TiPtSi4 (R-3m, #166) | GGA-PBE | electronic density of states near the Fermi level (within about 0.2 eV) 0.368 states/eV per atom